Calculated properties

ZrVSi (P4/nmm), +1.5% shear, axes [001] and [100]; DFT (PBE); DOS within ~0.2 eV of EF 0.499 states/eV per atom; total energy per atom referenced to zero strain 1.197 meV per atom; shear component of the stress tensor 1.551 GPa
SnMoSe4, sheet, +0.8% uniaxial strain in its plane, at right angles to a shortest lattice vector; DFT (PBE); DOS within ~0.2 eV of EF 0.340 states/eV per atom; uniaxial stress as force per unit width (positive for tension) 0.402 N/m
VSnSe4 (P-3m1), under biaxial strain of -3.6% in the (0001) plane; r2SCAN+rVV10 (remark: doubtful: the average over energy may be far from the value at the Fermi level itself, and can even change the other way); DOS within ~0.2 eV of EF 0.360 states/eV per atom
Pt2LaZn (P4/mmm); DFT (PBE); DOS within ~0.2 eV of EF 0.404 states/eV per atom; average band velocity magnitude at EF 6.175 10⁵ m/s; arithmetic mean of the Voigt and Reuss shear moduli 24.58 GPa; modulus of elasticity (Hill average) 68.44 GPa; elastic stiffness constant C11 114.9 GPa; elastic stiffness constant C12 86.83 GPa
LuPt2Si2 (I4/mmm); SCAN; DOS within ~0.2 eV of EF 0.547 states/eV per atom
α-tantalum metal, under 12 GPa; DFT (PBEsol); DOS within ~0.2 eV of EF 1.235 states/eV per atom; average band velocity magnitude at EF 6.539 10⁵ m/s; temperature of fusion (T_fus) 3769 K; vs measured: Ta (Im-3m) at ambient pressure: melting point 3269 K (commercially pure)
Ru3Ir2Co (P-3m1), [0001] axis strained uniaxially by +0.75%; r2SCAN meta-GGA; DOS within ~0.2 eV of EF 0.979 states/eV per atom; degree of spin polarisation around EF -5.91 %; maximum spin magnetic moment on a single atom 1.913 μB
FeCoPdNi (Pmmm); DFT (PBE); DOS within ~0.2 eV of EF 0.697 states/eV per atom; degree of spin polarisation around EF -55.80 %; maximum spin magnetic moment on a single atom 2.846 μB